HISS gives Sr_{Hf} in monoclinic hafnium oxide in P2_1/c, no. 14 (overall spin moment 1 μB when the defect charge is -1, 0 μB when it is -2) (remark: one charge is never the lowest (negative U); such values missed their lab check) a vertical emission energy if radiative (electron capture at charge -1) of 3.24 eV and a vertical photoionization energy (electron release from charge -2) of 6.44 eV.

r2SCAN+rVV10 predicts that the reaction Mo(CO)6 → Mo(CO)5* + CO* at a full inhibitor layer of benzaldehyde (bound by benzaldehyde → C7H5O* + ½ H2; 2.0 per nm²) on clean (110) surface of tungsten (1.48 nm² of surface per supercell) (remark: not checked against measurements; from a constrained structure, not a true saddle) has a transition-state energy (relative to the separated reactants) of 0.12 eV, an activation barrier (from the adsorbed state) of 0.80 eV and a shift of the transition-state energy by the inhibitor (inhibited less uninhibited surface, each at its best site) of 5.72 eV.